Relaxed structures from a DFT study of Ga on Hf's site next to interstitial H in HfZrO4 (Pc); polar orthorhombic phase, Hf and Zr in alternate (001) planes

They can include metastable forms, forms that only their symmetry keeps from distorting, and reference structures, such as a clean host or a free molecule. Many lattices were held, and may come from another functional. Learned potentials proposed many of the starting structures, and made any amorphous part.

A supercell with the defect (1 Ga, 1 H, 23 Hf, 96 O and 24 Zr atoms, charge +1, net moment 1 μB), relaxed in HSE06:
145
Lattice="-5.2731 -10.1022 5.0861 -5.25 5.0511 -10.1482 5.2808 -5.0511 -10.1641" pbc="T T T"
Zr -0.129 -1.205 -17.772
O -1.468 -4.892 -16.499
O -1.415 0.198 -16.477
O -0.711 -2.213 -15.974
Hf -2.443 -6.231 -15.223
Hf 0.196 -3.895 -15.244
Hf -2.412 -1.202 -15.233
O -3.803 -5.232 -13.963
O -1.157 -4.899 -13.974
O -3.789 -0.217 -13.961
O -1.174 0.164 -13.955
O -1.894 -7.263 -13.453
O -4.548 -7.91 -13.424
O -4.551 -2.889 -13.407
O 0.727 -2.891 -13.429
O -1.9 -2.203 -13.439
Zr -2.792 -8.913 -12.666
Zr -5.414 -6.237 -12.674
Zr -0.125 -6.244 -12.7
Zr -2.767 -3.873 -12.684
Zr 2.508 -3.864 -12.695
Zr -0.127 -1.206 -12.687
Zr -2.751 1.181 -12.68
O -4.054 -10.284 -11.398
O -1.417 -9.94 -11.404
O -4.039 -5.235 -11.396
O 1.233 -5.231 -11.444
O -1.401 -4.877 -11.414
O 3.863 -4.879 -11.395
O -4.019 -0.185 -11.418
O -1.389 0.186 -11.389
O -3.371 -7.897 -10.877
O -6.032 -7.266 -10.878
O -0.728 -7.259 -10.897
O -3.342 -2.852 -10.87
O 1.917 -2.849 -10.897
O -0.712 -2.199 -10.889
O -3.345 2.206 -10.893
O -5.978 -2.189 -10.836
Hf 0.173 -8.931 -10.159
Hf -2.445 -6.234 -10.158
Hf 2.823 -6.235 -10.157
Hf 0.198 -3.87 -10.17
Hf -5.059 1.173 -10.151
Hf -2.46 -11.287 -10.146
Hf -5.093 -8.928 -10.136
Hf -5.06 -3.865 -10.124
Hf -2.436 -1.174 -10.147
O -3.827 -10.281 -8.884
O -1.198 -9.92 -8.89
O -3.808 -5.228 -8.88
O 1.436 -5.232 -8.913
O -6.434 -4.867 -8.859
O -1.191 -4.864 -8.885
O 4.072 -4.87 -8.887
O -3.827 -0.186 -8.916
O -6.489 0.216 -8.906
O -1.191 0.201 -8.857
O -1.922 -12.278 -8.357
O -4.559 -7.906 -8.352
O 0.694 -7.91 -8.366
O -1.925 -7.223 -8.355
O 0.74 -2.86 -8.398
O -7.216 -2.178 -8.36
O -1.877 -2.19 -8.367
O -4.544 2.187 -8.375
O -7.167 -7.228 -8.346
O 3.329 -7.22 -8.35
O -4.518 -2.851 -8.318
Zr -2.74 -3.87 -7.666
Zr 2.484 -3.885 -7.657
Zr -5.485 -1.144 -7.677
Zr -0.156 -11.285 -7.611
Zr -2.789 -8.916 -7.614
Zr 2.457 -8.908 -7.611
Zr -5.402 -6.226 -7.568
Zr -0.157 -6.248 -7.613
Zr -8.049 -3.857 -7.576
Zr -0.119 -1.167 -7.646
Zr -2.792 1.125 -7.55
O -4.203 -0.104 -6.445
O -4.04 -10.269 -6.328
O 1.189 -10.276 -6.333
O -1.424 -9.907 -6.326
O -9.31 -5.224 -6.299
O 1.236 -5.244 -6.348
O -4.042 -5.074 -6.315
O -6.695 -4.88 -6.298
O -1.426 -4.827 -6.301
O -1.479 0.007 -6.244
H -3.763 -1.833 -6.12
O -0.73 -12.302 -5.804
O -3.382 -7.855 -5.828
O 1.891 -7.902 -5.8
O -5.981 -7.233 -5.78
O -0.726 -7.23 -5.795
O -8.621 -2.846 -5.792
O 1.83 -2.804 -5.8
O -3.184 -2.542 -5.776
O -0.372 -2.263 -5.829
O -5.937 -2.211 -5.817
O -3.359 2.192 -5.795
Hf 0.172 -13.973 -5.066
Hf -2.45 -11.282 -5.073
Hf -5.087 -8.921 -5.068
Hf 0.17 -8.924 -5.067
Hf -7.732 -6.249 -5.031
Hf -2.459 -6.227 -5.05
Hf 0.203 -4.02 -5.005
Hf -5.156 -3.886 -5.001
Ga -2.285 -1.059 -4.764
O -3.759 -0.184 -3.88
O -3.833 -10.277 -3.813
O -1.198 -9.934 -3.801
O -9.097 -5.219 -3.787
O -3.826 -5.216 -3.806
O -6.464 -4.889 -3.787
O -1.191 -4.917 -3.782
O -1.135 0.193 -3.735
O -1.931 -12.289 -3.275
O -4.551 -7.918 -3.283
O -1.93 -7.245 -3.274
O -4.547 -2.873 -3.268
O -1.857 -2.214 -3.29
O -7.207 -7.251 -3.247
O 0.73 -2.916 -3.245
Zr -2.792 -8.916 -2.52
Zr -5.438 -6.272 -2.511
Zr -0.151 -6.271 -2.493
Zr -2.783 -3.861 -2.519
Zr -0.108 -1.219 -2.491
O -4.048 -10.25 -1.258
O -4.066 -5.234 -1.251
O -1.422 -4.88 -1.258
O -1.408 -9.9 -1.234
O -3.372 -7.891 -0.725
O -6.017 -7.302 -0.733
O -3.369 -2.852 -0.728
O -0.732 -2.21 -0.715
Hf -2.433 -11.231 0.037
Hf -5.086 -8.933 0.034
Hf -2.492 -6.214 -0.003
O -3.814 -10.282 1.289
O -3.856 -5.225 1.27
O -4.568 -7.916 1.807
